Simulation summary

With PBE+D3(BJ), we obtain for BiVSe4 in P-6m2 a net magnetic moment μ of 0.2 μB per atom.

Calculations on MnNbSi2 in P21 (+1.6% uniaxial strain along [010]) with GGA-PBE yield a net magnetic moment μ of 0.3 μB per atom.

Calculations on RbMnTe2 in I-4m2 (+1.5% biaxial strain in the (001) plane) with LDA yield a net magnetic moment μ of 1.0 μB per atom.

Calculations on Co3Pd in P-6m2 with GGA-PBEsol yield a net magnetic moment μ of 1.4 μB per atom.